a free-standing (110) film of 8 cation layers cut from polar orthorhombic (Pca21) ZrO2, polar axis c, with 3 × (O replaced by 2 F) on each face per 37 Å² cell by one-shot HSE06 on r2SCAN+rVV10 orbitals and geometries (remark: not checked against measurements) → energy of the crystal that it was cut from relative to the bulk monoclinic (P21/c) phase 62.4 meV per cation